DFT results

r²SCAN predicts that cubic CaPd4Si12 (Im-3, no. 204) has a CIELAB lightness L* of 79, a CIELAB red-green coordinate a* of 0.00, a color parameter b* of 1 and a chroma C* of 1.
r²SCAN gives cubic ScPdCuGa (F-43m, no. 216) a CIELAB lightness L* of 75, a CIELAB red-green coordinate a* of 12, a color parameter b* of 20 and a chroma C* of 24.
r²SCAN predicts that orthorhombic HfIr (Cmcm, no. 63) has a CIELAB lightness L* of 76, a CIELAB red-green coordinate a* of 1, a color parameter b* of 6 and a chroma C* of 6.
r²SCAN gives orthorhombic Y3Zn9Ge2 (Immm, no. 71) a CIELAB lightness L* of 81, a CIELAB red-green coordinate a* of -2, a color parameter b* of 0.00 and a chroma C* of 2.
r²SCAN predicts that monoclinic Hf2RhGe2 (C2/m, no. 12) has a CIELAB lightness L* of 77, a CIELAB red-green coordinate a* of -2, a color parameter b* of 4 and a chroma C* of 4.
r²SCAN gives tetragonal Sr2Au4GaSi3 (P-4m2, no. 115) a CIELAB lightness L* of 78, a CIELAB red-green coordinate a* of -1, a color parameter b* of 3 and a chroma C* of 3.
r2SCAN+rVV10 predicts that monoclinic Y4SbAsTe2 (P2/m, no. 10) has a CIELAB lightness L* of 59, a CIELAB red-green coordinate a* of -2, a color parameter b* of -7 and a chroma C* of 7.
r²SCAN predicts that ScZr2Au (P4mm) has a CIELAB lightness L* of 81, a CIELAB red-green coordinate a* of 4, a color parameter b* of 6 and a chroma C* of 7.
r²SCAN predicts that CsCl-type MnRh has a CIELAB lightness L* of 81, a CIELAB red-green coordinate a* of 1, a color parameter b* of 3 and a chroma C* of 3.
r²SCAN predicts that hexagonal LaMgAl4 (P6/mmm, no. 191) has a CIELAB lightness L* of 84, a CIELAB red-green coordinate a* of 2, a color parameter b* of 1 and a chroma C* of 3.
r²SCAN gives hexagonal BaAg3Cd2 (P6/mmm, no. 191) a CIELAB lightness L* of 86, a CIELAB red-green coordinate a* of 3, a color parameter b* of 5 and a chroma C* of 6.
r²SCAN predicts that La8NiAg2 (C2/m) has a CIELAB lightness L* of 85, a CIELAB red-green coordinate a* of -2, a color parameter b* of 4 and a chroma C* of 5.
r²SCAN predicts that tetragonal Co8In (I4/mmm, no. 139) has a CIELAB lightness L* of 86, a CIELAB red-green coordinate a* of -3, a color parameter b* of 10 and a chroma C* of 10.
r²SCAN predicts that monoclinic La2B3C2 (P2/m, no. 10) has a CIELAB lightness L* of 73, a CIELAB red-green coordinate a* of -3, a color parameter b* of 0.00 and a chroma C* of 3.
r²SCAN predicts that orthorhombic Ni5Ga3Si2 (Cmcm, no. 63) has a CIELAB lightness L* of 73, a CIELAB red-green coordinate a* of 1, a color parameter b* of 4 and a chroma C* of 4.
r²SCAN gives tetragonal SrY4Zn5 (P4/mmm, no. 123) a CIELAB lightness L* of 76, a CIELAB red-green coordinate a* of 0.00, a color parameter b* of 2 and a chroma C* of 2.
r²SCAN predicts that orthorhombic YHf2Cu4Si4 (Immm, no. 71) has a CIELAB lightness L* of 76, a CIELAB red-green coordinate a* of 2, a color parameter b* of 0.00 and a chroma C* of 2.
r²SCAN predicts that tetragonal LuAg4 (I4/m, no. 87) has a CIELAB lightness L* of 84, a CIELAB red-green coordinate a* of -1, a color parameter b* of 6 and a chroma C* of 6.
r²SCAN predicts that tetragonal Ba2Zn3Al4Si (P-4m2, no. 115) has a CIELAB lightness L* of 79, a CIELAB red-green coordinate a* of 1, a color parameter b* of -2 and a chroma C* of 2.
r²SCAN gives monoclinic rhodium germanide (RhGe) (P21/c, no. 14) a CIELAB lightness L* of 76, a CIELAB red-green coordinate a* of 1, a color parameter b* of 1 and a chroma C* of 1.
r²SCAN predicts that rhombohedral ScPd4Ga2Al (R-3m, no. 166) has a CIELAB lightness L* of 75, a CIELAB red-green coordinate a* of -3, a color parameter b* of 4 and a chroma C* of 5.
r²SCAN predicts that cubic V6AlGe (Pm-3, no. 200) has a CIELAB lightness L* of 82, a CIELAB red-green coordinate a* of 1, a color parameter b* of 2 and a chroma C* of 2.
r²SCAN gives monoclinic silver diphosphide (AgP2) (C2/m, no. 12) a CIELAB lightness L* of 75, a CIELAB red-green coordinate a* of 0.00, a color parameter b* of -1 and a chroma C* of 1.
r²SCAN gives tetragonal NiZnGa4 (P4/mcc, no. 124) a CIELAB lightness L* of 88, a CIELAB red-green coordinate a* of 1, a color parameter b* of 2 and a chroma C* of 2.